DFT results

Formula, Symmetry, Functional, Remark, Formation energy [eV per atom], measured
Zn2SiGeP4, I-4, MACE-MPA-0 (machine-learned potential), -, -0.28, -
scandium hafnium bismuth arsenide Sc₂Hf₂BiAs, Imma, HSE06, doubtful: it includes the strain energy of another functional's geometry, -0.69, -
tungsten vanadium oxide WVO₄, Pmn2₁, HSE06, doubtful: it includes the strain energy of another functional's geometry, -2.26, -
Cu₂GeSeTe₂, Imm2, TM, doubtful: it includes the strain energy of another functional's geometry, -0.03, -
magnesium copper oxide MgCu₃O₄, Pm3̄m, r²SCAN+D3(BJ), doubtful: it includes the strain energy of another functional's geometry, -1.26, -
V-W-Sn compound VW₄Sn, Amm2, PBEsol, -, 0.25, -
sodium zirconium chloride, R3̄, r²SCAN+D3(BJ), -, -2.18, Na2ZrCl6 (P-3m1): formation enthalpy = -1835 kJ/mol (298 K)
MoWTe4, Pmn21, rVV10, -, -0.09, -
Ru-Ga-Al compound Ru₃Ga₂Al, Cmmm, r²SCAN+SOC, doubtful: it includes the strain energy of another functional's geometry, -0.46, -
B₈As₃P₅, Cm, r2SCAN, -, -0.33, -
BSi2P, I-42d, PET-OMat-S+D3(BJ) (machine-learned potential), -, -0.20, -
cerium cobalt antimonide CeCoSb₂, P4/nmm, GAM, doubtful: it includes the strain energy of another functional's geometry, -0.44, -
titanium palladium germanide TiPdGe, P6₃mc, TM, doubtful: it includes the strain energy of another functional's geometry, -0.68, -
Ti-Ga compound Ti₂Ga₃, P4/m, r²SCAN+SOC, doubtful: it includes the strain energy of another functional's geometry, -0.51, -
ordered Mg₀.₂₅Zn₀.₂₅Cd₀.₅O, Pmmm, HSE06, doubtful: it includes the strain energy of another functional's geometry, -1.46, -
Hf3Ni2Si3Ge, Cm, PET-OMat-S (machine-learned potential), -, -0.72, -
Sc4Hf4CoIr3Cu4, P-43m, PET-OMat-S (machine-learned potential), -, -0.56, -
Sc3ZnN, R-3c, HSE06, doubtful: it includes the strain energy of another functional's geometry, -1.09, -
Ba3YHf2O9, P-3m1, PBEsol, -, -3.21, -
uranium dodecaboride, Fm3̄m, MS-PBEl, doubtful: it includes the strain energy of another functional's geometry, -0.25, formation enthalpy = -433.2 kJ/mol (298 K)
LaPtSiGe, Amm2, PET-MAD-S 1.6 (machine-learned potential), -, -1.04, -
Mg-Ir-Zn compound MgIrZn, Imma, r²SCAN+D3(BJ), doubtful: it includes the strain energy of another functional's geometry, -0.38, -
GeSiCSn, Pmm2, MS1, doubtful: it includes the strain energy of another functional's geometry, 0.53, -
ZrTa5Ir2, P-4m2, r2SCAN, -, -0.51, -
Fe-Pt-Pd-Ni compound Fe₂Pt₂PdNi₂, C2/m, PBEsol, -, -0.11, -
Mo₄ReS₈Se₂, Cm, optB86b-vdW, doubtful: it includes the strain energy of another functional's geometry, -0.86, -
Sr-Ca-Au compound SrCa₂Au, P4mm, r2SCAN, -, -0.41, -
V2SeS, Pmc21, PBEsol, -, -0.82, -
Sr2AgGe2, C2/m, HSE06, doubtful: it includes the strain energy of another functional's geometry, -0.52, -
CsAgCdTe2, I-4m2, PBEsol, -, -0.57, -
CsRbGeCl₃Br, Amm2, PBEsol, -, -1.52, -
barium calcium tantalum oxide Ba₂CaTaO₆, C2/m, HSE06, doubtful: it includes the strain energy of another functional's geometry, -2.79, -